Computed values

## L21 TbPd2Sn (110) surface, 9.5-Å-thick slab
DFT (PBEsol) results
net magnetization: 1.49 μ_B/atom

## ordered W0.5Mo0.5S2, neutral S antisite on the Mo site (S_Mo) in a sheet, simulation box of 24 atoms
HSEsol results
theoretical width of the largest electronic gap close to EF: 0.775 eV
theoretical electronic gap between occupied and empty levels: 0.667 eV

## Sc2Ni2Zn, (010) film, about 8 Å thick (on the ordered crystal's own axes), with Ir for the outermost Ni
DFT (PBEsol) results
mean NN distance: 2.450 Å
separation of the outermost nuclei along the surface normal: 7.122 Å
substituent–host NN distance in the slab: 2.294 Å

## Ti7Nb3Ga3Sb3 (space group P-62m), neutral Ga antisite on the Sb site (Ga_Sb), relative to the pure elements, supercell of 32 atoms
r2SCAN meta-GGA results
ΔEf: 0.09 eV

## CaPt2Ga2 (100) surface (space group I4/mmm), 4.1-Å-thick slab
DFT (PBEsol) results
remark: doubtful
density of states within about 0.2 eV of the Fermi energy: 0.609 states/eV per atom

## In5SnSbAs2Te (space group P1)
SOGGA11-X results
remark: doubtful: it includes the strain energy of another functional's geometry
mixing energy relative to In5SnSb3Te and In5SnAs3Te in the P1 structure: 4.438 meV atom⁻¹

## PtAg5 (10-10) surface (space group P-62m), 4.3-Å-thick slab
DFT-LDA results
remark: doubtful: it includes the strain energy of another functional's geometry
surface energy σ: 1.53 J m⁻²

## Fe3N2 (100) surface (space group Pnma), 5.7-Å-thick slab
r2SCAN meta-GGA results
density of states within about 0.2 eV of the Fermi energy: 0.365 states/eV per atom
spin polarization near the Fermi level: -80.28 %
maximum local spin moment: 3.071 μB

## YAuO (100) surface (space group P4/nmm), 9.5-Å-thick slab
r2SCAN meta-GGA results
surface energy σ: 1.06 J m⁻²

## monoclinic WP2, Br dopant on a P site (Br_P) (6-fold site), 1 out of 24
DFT (PBEsol) results
density of states within about 0.4 eV of the Fermi energy: 0.364 states/eV per atom

## Co5Ge3 (space group P6_3/mcm)
DFT (PBEsol) results
minimum optical phonon frequency ω_min at the Γ point (imaginary modes negative): 37.82 cm^-1

## ordered ScAs0.5Sb0.5 (11-20) surface (space group R-3m), 5.9-Å-thick slab
DFT (PBEsol) results
density of states within about 0.2 eV of the Fermi energy: 0.593 states/eV per atom

## ZrRh5Si (space group P4/mmm), Ag dopant on a Rh site (Ag_Rh) (11-fold site), 1 out of 20
HSE06 hybrid DFT results
density of states within about 0.4 eV of the Fermi energy: 0.524 states/eV per atom

## Ti4Mn4Co4SnGe3 (space group P-43m)
r2SCAN meta-GGA results
remark: doubtful: the gap is so narrow that the bands may be inverted
electron band mass: 2.36 mₑ

## RuCu2O5 (space group C2/m), neutral Ru antisite on the Cu site (Ru_Cu) (4-fold site), relative to the pure elements, supercell of 32 atoms
DFT (PBEsol) results
ΔEf: -0.47 eV

## RbGdO2 (space group R-3m), N dopant on an O site (N_O), 1 out of 14
HSE06 hybrid DFT results
theoretical electronic gap between occupied and empty levels: 2.252 eV
total spin moment ms of the cell: 50 μB
maximum local spin moment: 6.947 μB